Simulation summary

Formula & System & Functional & Remark & Result \\
\hline
amorphous ternary oxide containing indium and gallium in a mole ratio of 1 to 5 & Ga atom (bonded to 4 O; to 5 O without the defect; 3.69 Å from the defect) at an O vacancy (charge +2; the missing O was bonded to 1 In and 2 Ga; nearest metals Ga at 2.5 Å, In at 2.7 Å, In at 3.4 Å, Ga at 3.6 Å and Ga at 3.7 Å) & HSE06 on r²SCAN geometries & such values missed their lab check; a learned potential made the glass; includes a lasting rearrangement of the glass & quadrupole coupling C_Q of ⁷¹Ga -27.4 MHz \\
a-Ga2O3 & Ga atom (bonded to 6 O at 1.87 to 2.07 Å), quenched structure 6, no defects & HSE06 on r²SCAN geometries & such values missed their lab check; a learned potential made the glass & quadrupole coupling C_Q of ⁷¹Ga -11.6 MHz \\
amorphous ternary oxide containing gallium and zinc in a mole ratio of 1 to 1 & Ga atom (bonded to 5 O at 1.95 to 2.02 Å), quenched structure 5, no defects & HSE06 on r²SCAN geometries & such values missed their lab check; a learned potential made the glass & quadrupole coupling C_Q of ⁷¹Ga 17.2 MHz \\
amorphous multicomponent oxide with In, Ga and Zn cations in a mole ratio of 3:2:1 & Ga atom (neighbours O at 1.81, 1.82, 1.82 and 2.01 Å; nearest metal In at 2.85 Å; 2.9 Å from the defect) at an O vacancy (charge +2; the missing O was bonded to 1 In, 2 Ga and 1 Zn; nearest metals Zn at 2.4 Å, Ga at 2.5 Å, In at 2.8 Å, Ga at 2.9 Å and Ga at 3.5 Å) & LAK on r²SCAN geometries & such values missed their lab check; a learned potential made the glass & quadrupole coupling C_Q of ⁷¹Ga 30.9 MHz; field-gradient asymmetry η 0.25 \\
amorphous multicomponent oxide with In, Ga and Zn cations in a mole ratio of 2:1:2 & Ga atom (bonded to 4 O; to 5 O without the defect; 3.35 Å from the defect) at an O vacancy with one H 3.2 Å away (charge -1; as H on metal; the missing O was bonded to 1 In, 1 Ga and 2 Zn; the metals nearest to the vacant site are Ga at 1.5 Å, In at 1.9 Å, Zn at 2.2 Å, In at 3.0 Å and In at 3.6 Å) & LAK on r²SCAN geometries & such values missed their lab check; a learned potential made the glass; metals trap two of the electrons, and in HSE06 such forms are almost never as stable as charge +1 & quadrupole coupling C_Q of ⁷¹Ga -20.8 MHz \\
amorphous multicomponent oxide with In, Ga and Zn cations in a mole ratio of 1:4:1 & Ga atom (bonded to 4 O; 3.57 Å from the defect) at an O vacancy (charge 0; the missing O was bonded to 3 Ga; nearest metals Ga at 1.5 Å, Ga at 1.6 Å, Ga at 2.6 Å, Ga at 3.5 Å and Zn at 3.5 Å) & HSE06 on r²SCAN geometries & such values missed their lab check; a learned potential made the glass; the sign means little, as η is near 1 & quadrupole coupling C_Q of ⁷¹Ga -13.8 MHz \\
amorphous In-Ga oxide (In:Ga = 2:1) & Ga atom (bonded to 5 O; 3.35 Å from the defect) at an O vacancy (charge +2; the missing O was bonded to 3 In; nearest metals In at 2.3 Å, In at 2.6 Å, Ga at 2.9 Å, In at 3.3 Å and Ga at 3.4 Å) & r2SCAN & such values missed their lab check; a learned potential made the glass; the sign means little, as η is near 1 & quadrupole coupling C_Q of ⁷¹Ga -12.1 MHz; field-gradient asymmetry η 0.90 \\
amorphous In-Ga-Zn oxide (In:Ga:Zn = 1:1:2) & Ga atom (bonded to 4 O and 1 H; to 4 O without the defect; 1.76 Å from the defect) at interstitial H (charge -1; as H on metal; nearest metals Zn at 1.6 Å, Ga at 1.8 Å, Zn at 2.9 Å, Ga at 3.0 Å and Ga at 3.3 Å) & r2SCAN & such values missed their lab check; a learned potential made the glass; usually not the lowest form at this charge; includes a lasting rearrangement of the glass & quadrupole coupling C_Q of ⁷¹Ga -10.8 MHz; field-gradient asymmetry η 0.25 \\
amorphous ternary oxide containing gallium and zinc in a mole ratio of 5 to 1 & Ga atom (bonded to 4 O; 3.88 Å from the defect) at interstitial H (charge -1; as H on metal; nearest metals Zn at 1.6 Å, Ga at 1.7 Å, Ga at 3.0 Å, Ga at 3.1 Å and Ga at 3.6 Å) & r2SCAN & such values missed their lab check; a learned potential made the glass; usually not the lowest form at this charge & quadrupole coupling C_Q of ⁷¹Ga -17.1 MHz; field-gradient asymmetry η 0.49 \\
amorphous multicomponent oxide with In, Ga and Zn cations in a mole ratio of 2:3:1 & Ga atom (bonded to 4 O; 2.40 Å from the defect) at an O vacancy (charge +2; the missing O was bonded to 1 In and 2 Ga; nearest metals Ga at 2.3 Å, Ga at 2.4 Å, In at 2.6 Å, Zn at 2.8 Å and Ga at 3.1 Å) & r2SCAN & such values missed their lab check; a learned potential made the glass; includes a lasting rearrangement of the glass & quadrupole coupling C_Q of ⁷¹Ga 16.8 MHz; field-gradient asymmetry η 0.44 \\
amorphous In-Ga oxide (In:Ga = 1:2) & Ga atom (bonded to 5 O; 3.81 Å from the defect) at an O vacancy holding two H (charge +2; as one H on metal and a hydroxyl; the missing O was bonded to 2 In and 1 Ga; nearest metals Ga at 1.9 Å, In at 2.7 Å, Ga at 3.0 Å, Ga at 3.2 Å and In at 3.4 Å) & HSE06 on r²SCAN geometries & such values missed their lab check; a learned potential made the glass & quadrupole coupling C_Q of ⁷¹Ga 16.7 MHz \\
a-InGaZnO4 (cooling rate 3 K/ps) & Ga atom (bonded to 4 O; 3.83 Å from the defect) at an O vacancy with one H 2.9 Å away (charge -1; as H on metal; the missing O was bonded to 3 In; the metals nearest to the vacant site are In at 1.9 Å, In at 1.9 Å, In at 2.0 Å, Zn at 2.9 Å and Ga at 3.5 Å) & HSE06 on r²SCAN geometries & such values missed their lab check; a learned potential made the glass; metals trap two of the electrons, and in HSE06 such forms are almost never as stable as charge +1; includes a lasting rearrangement of the glass & quadrupole coupling C_Q of ⁷¹Ga -18.5 MHz \\